Calculations on V₅Pt (#12) with PBEsol yield a lowest Γ-point phonon frequency excluding acoustic modes (imaginary reported as negative) of 145.4 cm⁻¹.
With SevenNet-0 (machine-learned potential), we obtain for ZrNbPt₂Pd₄ (#123) a lowest Γ-point phonon frequency excluding acoustic modes (imaginary reported as negative) of 63.35 cm⁻¹.
With MACE-MPA-0 (machine-learned potential), we obtain for Ba₂LaAcO₄Br₂ (#38) a lowest Γ-point phonon frequency excluding acoustic modes (imaginary reported as negative) of 30.08 cm⁻¹.
Calculations on ordered GaTe₀.₅S₀.₅ (#123) (lattice parameters set to Al₂TeS values) with PET-OMat-S (machine-learned potential) yield a lowest Γ-point phonon frequency excluding acoustic modes (imaginary reported as negative) of -129.7 cm⁻¹.